1. the reaction Ti(N(CH3)2)2* + H* → Ti(N(CH3)2)* + HN(CH3)2* on Al-terminated γ-TiAl(110): rev-vdW-DF2 (remark: the saddle is only one stage's, and another may be higher; DFT didn't follow the whole path) length of the breaking Ti-N bond in the transition state 2.04 Å, TS N···H distance (bond formation) 1.44 Å, magnitude of the imaginary frequency at the transition state in the rigid-slab approximation 1117 1/cm, q_ads(TS), net Bader charge -0.30 e, E_ZPE(TS) − E_ZPE(IS) -0.03 eV